Calculated properties

InGaZnO4 (amorphous, low density, 5.24 g/cm³), O atom (bonded to 2 In and 1 Zn; 3.06 Å from the defect) at interstitial H (charge -1; as H on metal; nearest metals Ga at 1.6 Å, In at 2.7 Å, Ga at 2.7 Å, Ga at 2.9 Å and Zn at 2.9 Å); LAK on r²SCAN geometries (remark: such values missed their lab check; a learned potential made the glass; usually not the lowest form at this charge); nuclear quadrupole coupling constant C_Q of ¹⁷O: 3.93 MHz